formula, space group, system, functional, remark, result
hafnium silicate (HfSiO4), "I41/amd, No. 141", "interstitial H, charge +1, atom: O with 1 H at 1.00 Å, 1 Si at 1.71 Å and 2 Hf at 2.29 to 2.48 Å, 1.0 Å from the defect", PBEsol ΔSCF on r2SCAN geometries, such values missed their lab check, O 1s core-electron binding energy shift (ΔCEBE) relative to the pristine lattice 2.63 eV
"aminated monoclinic HfO2(001), with 3.8 bridging NH2 and 3.8 bridging OH per nm²", -, "O atom (in C2H3O2; bonded to C, and to 2 Hf of the surface) of reacted acetic acid (split into C2H3O2 (on Hf) and H (on N)), coverage 0.95 per nm²", r2SCAN ΔSCF on r2SCAN+rVV10 geometries, "not checked against measurements; the surface is metastable, as it has a lower form; other products may be lower", "E_B(O 1s) − E_B(O 1s, O bonded to C in AcOH gas) -1.75 eV; initial-state O 1s chemical shift referenced to C-bonded O in the free AcOH molecule 0.30 eV; final-state contribution to the O 1s core-level shift relative to O bonded to C in gas-phase AcOH -2.05 eV"
amorphous SiO2 surface with OH at an areal density of 4.1 nm⁻², -, "O atom (in a molecule with no bond to the surface; bonded to C; accepting 2 H bonds from O) of intact adsorbed acetone, adsorbed at an areal density of 0.69/nm²", HSE06 ΔSCF on r2SCAN+rVV10 geometries, "not checked against measurements; one small patch, and a learned potential made the glass; the surface is metastable, as it has a lower form; at best metastable, as a reacted form is lower", core-level O 1s binding-energy shift (relative to O bonded to C in gaseous acetone) 0.74 eV
clean (111) surface of copper, -, "O atom (bonded to Mo) of intact adsorbed MoO2Cl2, adsorbed at an areal density of 1.14/nm²", r2SCAN ΔSCF on r2SCAN+rVV10 geometries, "not checked against measurements; partly dissociated, with a bond stretched by over 18%; at best metastable, as a reacted form is lower", "O 1s binding energy shift relative to O bonded to Mo in gas-phase MoO2Cl2 (work function of the adsorbate-free surface added) -3.72 eV; ΔBE_initial(O 1s) vs. O bonded to Mo in MoO2Cl2(g), with Φ of the adsorbate-free surface added -0.67 eV; core-hole screening part of the O 1s CLS relative to O bonded to Mo in an isolated MoO2Cl2 molecule, with the pre-adsorption surface work function added to the binding energy -3.05 eV"
HZO (HfZrO4), "Pc, No. 7", "H-vacancy pair (H_i–V_Hf), polar orthorhombic phase, Hf and Zr in alternate (001) planes, charge -3, atom: O with 1 H at 0.97 Å, 1 Hf at 2.14 Å and 1 Zr at 2.18 Å, 1.0 Å from the defect", HSE06 ΔSCF on r2SCAN geometries, such values missed their lab check, O 1s binding energy shift with respect to the corresponding site in the pristine bulk 0.98 eV; ΔE_B(O 1s) relative to the perfect-crystal O site average 0.73 eV
amorphous InGaZnO4, -, "O atom (of a hydroxyl; neighbours Ga at 1.87 Å (which has 4 O), Zn at 2.09 Å (4 O), Zn at 2.09 Å (4 O); H at 1.000 Å; 1.0 Å from the defect) at interstitial H (charge +1; as a hydroxyl; nearest metals Ga at 2.5 Å, Zn at 2.5 Å, Zn at 2.5 Å, Zn at 2.6 Å and Ga at 3.0 Å)", r2SCAN ΔSCF, "a learned potential made the glass; without the cell's charged background, about 0.2 eV higher per unit of positive charge", ΔE_B(O 1s) with respect to the pristine-film O average 2.10 eV
a-In2O3, -, O atom (of those within 4 Å) whose 1s level changes most at an O vacancy holding one H (charge +1), HSE06 ΔSCF on r2SCAN geometries, "not checked against measurements; a learned potential made the glass; without the cell's charged background, about 0.2 eV higher per unit of positive charge; some sites include a lasting rearrangement of the glass", "average O 1s binding energy shift of 12 sites with respect to the O average in the defect-free film 0.05 eV; O 1s binding energy minus its mean over O atoms in the defect-free film, lowest of 12 sites -0.42 eV; highest of 12 site-resolved oxygen 1s binding-energy shifts, with the oxygen mean in the defect-free film taken as zero 0.58 eV; O 1s XPS binding-energy shift from the element's average in the defect-free film (mean over the 7 sites 3-fold coordinated by In) -0.09 eV; O 1s XPS binding-energy shift from the element's average in the defect-free film (mean over the 5 sites 4-fold coordinated by In) 0.26 eV"
amorphous ternary oxide containing indium and zinc in a mole ratio of 1 to 1, -, "O atom (neighbours Zn at 1.91 Å (which has 4 O), Zn at 2.00 Å (4 O), In at 2.11 Å (6 O); 2.09 Å from the defect) at an O vacancy holding one H (charge +1; as H on metal; the missing O was bonded to 1 In and 3 Zn; nearest metals Zn at 1.7 Å, In at 2.2 Å, Zn at 2.4 Å, Zn at 2.5 Å and In at 3.3 Å)", LAK ΔSCF on r2SCAN geometries, "not checked against measurements; a learned potential made the glass; without the cell's charged background, about 0.2 eV higher per unit of positive charge", ΔE_B(O 1s) with respect to the pristine-film O average -0.46 eV
"O-precovered Ru(0001) (0.25 ML, hcp sites, 2×2)", -, "O atom (bonded to O, and to 2 Ru of the surface) of intact adsorbed O2, adsorbed at an areal density of 0.99/nm²", PBEsol ΔSCF on r2SCAN+rVV10 geometries, "not checked against measurements; at best metastable, as a reacted form is lower", shift in O 1s core ionisation energy (binding energy plus adsorbate-free surface work function) relative to oxygen attached to 2 H in H2O gas -3.15 eV
"In-Ga-Zn oxide (amorphous, 1:2:1 metal atomic ratio)", -, "O atom (neighbours Zn at 1.92 Å (which has 4 O), Ga at 1.95 Å (5 O), In at 2.19 Å (5 O), In at 2.22 Å (6 O)), quenched, defect-free, sample ID 3", r2SCAN ΔSCF, not checked against measurements; a learned potential made the glass, ΔE_B(O 1s) with respect to the pristine-film O average -0.36 eV
SiO2 on (001) silicon (model 2), -, "O atom (bonded to 2 Si at 1.62 to 1.64 Å with an angle of 139°; 3.2 Å from the defect's centre; 1.6 Å into the amorphous SiO2 from the interface) at a Si dangling bond (backed by three Si, a centre of the Pb family) (charge -1; 1.2 Å into the Si from the interface) in a stack", r2SCAN ΔSCF on HSE06 geometries, atoms' shifts narrowly missed their lab check; one small model of the interface, "O 1s core-electron binding energy shift (ΔCEBE), zeroed at the interior average of the amorphous SiO2 film without the defect -1.38 eV"
"In-Ga-Zn oxide (amorphous, 2:1:2 metal atomic ratio)", -, "O atom (neighbours Ga at 1.87 Å (which has 5 O), Zn at 1.97 Å (4 O), In at 2.23 Å (5 O), In at 2.31 Å (6 O); 2.96 Å from the defect) at an O vacancy (charge 0; the missing O was bonded to 2 In and 2 Zn; nearest metals Zn at 1.6 Å, Zn at 1.7 Å, In at 1.9 Å, In at 2.6 Å and Ga at 3.4 Å)", HSE06 ΔSCF on r2SCAN geometries, not checked against measurements; a learned potential made the glass, ΔE_B(O 1s) with respect to the pristine-film O average 0.01 eV
rutile tin dioxide, -, "Si-for-Sn substitution, charge 0, atom: O with 1 Si at 1.88 Å and 2 Sn at 2.11 Å, 1.9 Å from the defect", r2SCAN ΔSCF, such values missed their lab check, O 1s core-electron binding energy shift (ΔCEBE) relative to the pristine lattice -0.12 eV; O 1s initial-state CLS vs. defect-free bulk -0.13 eV; final-state contribution to the O 1s core-level shift relative to the perfect crystal 0.01 eV
monoclinic ZrO2, P21/c, "Cu on Zr's site, charge -3, atom: O with 3 Zr at 2.05 to 2.17 Å, 3.1 Å from the defect", HSE06 ΔSCF on r2SCAN geometries, such values missed their lab check, O 1s binding energy shift with respect to the corresponding site in the pristine bulk -1.30 eV; ΔE_B(O 1s) relative to the perfect-crystal O site average -1.05 eV
(3NH2 + NH3)/AlN(0001) with one adsorbate on each top-layer Al, -, "O atom (in C5HF6O2, which has no bond to the surface; bonded to C; accepting an H bond from N; one of 2 alike) of reacted hexafluoroacetylacetone (enol) (split into C5HF6O2 (with no bond to the surface) and H (on N)), adsorbed at an areal density of 1.00/nm²", PBEsol ΔSCF on r2SCAN+rVV10 geometries, not checked against measurements; the slab has an unscreened polarization field; other products may be lower, core-level O 1s binding-energy shift (relative to O bonded to C in gaseous Hhfac) -3.94 eV
orthorhombic Hf0.5Zr0.5O2(100) on amorphous SiO2, -, O atom (bonded to 2 Zr at 2.02 to 2.11 Å and 1 Hf at 2.13 Å; 3.2 Å from the defect's centre; 1.9 Å into the orthorhombic Hf0.5Zr0.5O2 from the interface) at an O vacancy (charge -2; 0.3 Å into the orthorhombic Hf0.5Zr0.5O2 from the interface) in a stack, HSE06 ΔSCF, atoms' shifts narrowly missed their lab check; one small model of the interface; the alloy is an ordered stand-in, O 1s core-level shift relative to the same atom in the defect-free structure -0.61 eV
adsorbate-free hexagonal La2O3(0001), -, "O atom (in C2H3O2; bonded to C, and to 2 La of the surface; one of 2 alike) of reacted acetic acid (split into C2H3O2 (on La) and H (on O)), adsorbed at an areal density of 0.83/nm²", r2SCAN ΔSCF on r2SCAN+rVV10 geometries, "its lab check passed, but had no case like this; the substrate's O line converged slowly; other products may be lower; a little less sure, as it converged slowly", oxygen 1s core-electron binding energy shift (ΔCEBE) from the same level in the substrate 3.17 eV; final-state contribution to the O 1s core-level shift relative to the substrate peak 1.42 eV
TiN(001)/a-HfO2/TiN(001) (+5.2 O/nm²), -, O atom (bonded to 1 Ti at 1.80 Å and 2 Hf at 2.10 to 2.50 Å; 2.8 Å from the defect's centre; 1.9 Å into the amorphous HfO2 from the electrode's outer plane) at O on N's site (in the electrode's outer plane) in a stack, r2SCAN ΔSCF, "atoms' shifts narrowly missed their lab check; one small model of the interface; the stack has a lower, rebuilt form", O 1s core-level shift relative to the same atom in the defect-free structure 0.04 eV
clean (110) surface of tungsten, -, "O atom (in C8H10O2Ru; bonded to C, and to W of the surface) of reacted tricarbonyl(2,3-dimethylbutadiene)ruthenium (split into C8H10O2Ru (on W) and CO (on W)), adsorbed at an areal density of 0.88/nm²", PBEsol ΔSCF on r2SCAN+rVV10 geometries, not checked against measurements; other products may be lower, "O 1s core-level shift relative to O bonded to C in gas-phase Ru(dmbd)(CO)3, with the work function of the adsorbate-free surface added -3.29 eV"
a-HfO2/1L-MoS2 heterostructure, -, O atom (bonded to 2 Hf at 1.99 to 2.02 Å with an angle of 153°; 1.7 Å from the defect's centre; 2.4 Å into the amorphous HfO2 from the interface) at an O vacancy (charge +2; 2.1 Å into the amorphous HfO2 from the interface) in a stack, PBEsol ΔSCF on HSE06+D3(BJ) geometries, atoms' shifts narrowly missed their lab check; one small model of the interface; not converged with the cell's size, O 1s core-level shift relative to the same atom in the defect-free structure 0.23 eV; initial-state contribution to the O 1s core-level shift relative to the same atom without the defect 0.37 eV
amorphous In-Ga-Zn oxide (In:Ga:Zn = 5:1:6), -, O atom (of those within 4 Å) whose 1s level changes most at interstitial H (charge -1), HSE06 ΔSCF on r2SCAN geometries, "not checked against measurements; a learned potential made the glass; without the cell's charged background, about 0.2 eV higher per unit of positive charge; some sites include a lasting rearrangement of the glass; most sites probably have a lower form", "average O 1s binding energy shift of 16 sites with respect to the O average in the defect-free film -0.13 eV; O 1s binding energy minus its mean over O atoms in the defect-free film, lowest of 16 sites -0.78 eV; highest of 16 site-resolved oxygen 1s binding-energy shifts, with the oxygen mean in the defect-free film taken as zero 0.68 eV; O 1s XPS binding energy shift from the oxygen average of the defect-free film, mean of the 3 sites coordinated to 2 In and 2 Zn -0.29 eV; O 1s XPS binding energy shift from the oxygen average of the defect-free film, mean of the 3 sites coordinated to 1 In and 3 Zn -0.22 eV"
HfO2 on GaAs(110), -, O atom (bonded to 1 Ga at 1.82 Å and 1 Hf at 1.89 Å with an angle of 149°; at the interface) in a stack, r2SCAN ΔSCF on HSE06 geometries, atoms' shifts narrowly missed their lab check; one small model of the interface, O 1s chemical shift from the average binding energy in the bulk-like region of the amorphous HfO2 -1.40 eV
SiO2 on Si0.75Ge0.25(001) pseudomorphic to Si, -, O atom (bonded to 2 Si at 1.63 to 1.64 Å with an angle of 146°; 2.6 Å from the defect's centre; 4.5 Å into the amorphous SiO2 from the interface) at an O vacancy (charge 0; 3.0 Å into the amorphous SiO2 from the interface) in a stack, HSE06 ΔSCF, atoms' shifts narrowly missed their lab check; one small model of the interface; the alloy is an ordered stand-in, "O 1s core-electron binding energy shift (ΔCEBE), zeroed at the interior average of the amorphous SiO2 film without the defect -0.23 eV"
amorphous In-Ga oxide (In:Ga = 1:2), -, hydroxyl's O at interstitial H (charge -1; with two electrons trapped on metals), r2SCAN ΔSCF, "a learned potential made the glass; without the cell's charged background, about 0.2 eV higher per unit of positive charge; some sites may ionize in a larger cell; most sites include a lasting rearrangement of the glass; most sites are probably less stable than at charge +1", "average O 1s binding energy shift of 8 sites with respect to the O average in the defect-free film 0.77 eV; O 1s binding energy minus its mean over O atoms in the defect-free film, lowest of 8 sites 0.17 eV; highest of 8 site-resolved oxygen 1s binding-energy shifts, with the oxygen mean in the defect-free film taken as zero 1.68 eV"
a-Al2O3 on a-Si3N4, -, O atom (bonded to 3 Al at 1.74 to 1.81 Å; 4.7 Å into the amorphous Al2O3 from the interface) in a stack, r2SCAN ΔSCF on HSE06 geometries, atoms' shifts narrowly missed their lab check; one small model of the interface, O 1s chemical shift from the average binding energy in the bulk-like region of the amorphous Al2O3 0.30 eV
clean NiAl(110), -, "O atom (in CO; bonded to C) of reacted Mo(CO)6 (split into C5MoO5 (on Al and Ni) and CO (on Ni)), adsorbed at an areal density of 1.08/nm²", r2SCAN ΔSCF on r2SCAN+rVV10 geometries, not checked against measurements; other products may be lower, "shift in oxygen 1s binding energy, referred to the vacuum level by adding the adsorbate-free surface's work function, from that of oxygen bonded to carbon in molybdenum hexacarbonyl vapor -2.62 eV; initial-state part of the O 1s shift (relative to O bonded to C in gaseous hexacarbonylmolybdenum, after adding the adsorbate-free surface's work function) -0.19 eV; final-state (screening) part of the O 1s shift (relative to O bonded to C in gaseous hexacarbonylmolybdenum, after adding the adsorbate-free surface's work function) -2.43 eV"
amorphous ternary oxide containing indium and gallium in a mole ratio of 1 to 1, -, "O atom (neighbours In at 2.08 Å (which has 5 O), In at 2.09 Å (5 O), In at 2.14 Å (6 O); 2.43 Å from the defect) at an O vacancy holding one H (charge +1; as H on metal; the missing O was bonded to 3 In and 1 Ga; nearest metals Ga at 1.9 Å, In at 2.2 Å, In at 2.5 Å, In at 2.8 Å and In at 3.2 Å)", HSE06 ΔSCF on r2SCAN geometries, "not checked against measurements; a learned potential made the glass; without the cell's charged background, about 0.2 eV higher per unit of positive charge", ΔE_B(O 1s) with respect to the pristine-film O average -0.32 eV
"In-Ga-Zn oxide (amorphous, 3:1:1 metal atomic ratio)", -, O atom (of those within 4 Å) whose 1s level changes most at an O vacancy (charge 0), r2SCAN ΔSCF, not checked against measurements; a learned potential made the glass; some sites may ionize in a larger cell; some sites include a lasting rearrangement of the glass, "average O 1s binding energy shift of 16 sites with respect to the O average in the defect-free film 0.17 eV; O 1s binding energy minus its mean over O atoms in the defect-free film, lowest of 16 sites -0.55 eV; highest of 16 site-resolved oxygen 1s binding-energy shifts, with the oxygen mean in the defect-free film taken as zero 0.83 eV; intersite spread in the chemical shift of the O 1s photoelectron binding energy (1σ, 16 sites) 0.42 eV; O 1s XPS binding-energy shift from the element's average in the defect-free film (mean over the 3 sites 3-fold coordinated by In) -0.39 eV; O 1s XPS binding energy shift from the oxygen average of the defect-free film, mean of the 3 sites coordinated to 3 In and 1 Ga 0.57 eV"
"In-Ga-Zn oxide (amorphous, 2:3:1 metal atomic ratio)", -, "O atom (neighbours Ga at 1.90 Å (which has 3 O), Zn at 1.94 Å (4 O), In at 2.13 Å (5 O); 1.94 Å from the defect) at an O vacancy (charge 0; the missing O was bonded to 2 In, 1 Ga and 1 Zn; nearest metals Ga at 1.6 Å, In at 1.7 Å, Zn at 2.1 Å, In at 2.5 Å and In at 3.5 Å)", r2SCAN ΔSCF, not checked against measurements; a learned potential made the glass, ΔE_B(O 1s) with respect to the pristine-film O average -0.36 eV
a-SiO2 on a-InGaZnO4, -, "O atom (bonded to 1 H at 0.98 Å, 1 Zn at 2.09 Å and 2 In at 2.23 to 2.26 Å; bonded to the added H; 2.5 Å into the amorphous InGaZnO4 from the interface) at a Ga vacancy with added H (charge -2; 2.9 Å into the amorphous InGaZnO4 from the interface) in a stack", PBEsol ΔSCF on HSE06 geometries, atoms' shifts narrowly missed their lab check; one small model of the interface; includes a wider rearrangement of the stack, "O 1s core-electron binding energy shift (ΔCEBE), zeroed at the interior average of the amorphous InGaZnO4 film without the defect 0.48 eV; oxygen 1s chemical shift excluding final-state screening, referred to the average photoemission line inside the amorphous InGaZnO4 film without the defect -0.20 eV; total minus initial-state O 1s BE shift, both measured from the mean line inside the amorphous InGaZnO4 with the defect absent 0.68 eV"
Al2O3/SiO2 on Si(001), -, O atom (bonded to 2 Si at 1.58 to 1.60 Å with an angle of 134°; 0.3 Å into the amorphous Al2O3 from the SiO2/Al2O3 interface nearest the channel's upper face) in a stack, PBEsol ΔSCF on HSE06 geometries, atoms' shifts narrowly missed their lab check; one small model of the interface; includes this model's interface dipole, "ΔE_B(O 1s) relative to the average inside the amorphous SiO2 on the upper channel face 0.63 eV; initial-state (IS) core-level shift ΔE_IS of O 1s, with the mean binding energy inside the amorphous SiO2 on the channel's top face taken as zero 0.41 eV; core-hole screening component of the oxygen 1s XPS shift from the mean peak position inside the amorphous SiO2 covering the channel's top face 0.22 eV"
clean (111) surface of iridium, -, "O atom (bonded to 3 Ir of the surface) of reacted O3 (split into O2 (on Ir) and O (on Ir)), adsorbed at an areal density of 0.98/nm²", PBEsol ΔSCF on r2SCAN+rVV10 geometries, not checked against measurements; other products may be lower, "ΔBE(O 1s) relative to O-bonded O in O3 gas, after adding the adsorbate-free surface work function Φ -5.61 eV"